Task: estimate the r²SCAN-L result for BaRh2GaAs (space group I4mm, #107).
Answer: calculated energy gap 0.0 eV

Q: What does PBEsol give for TiNbRu6 (space group P4/mmm, #123)?
A: The calculated energy gap is 0.0 eV.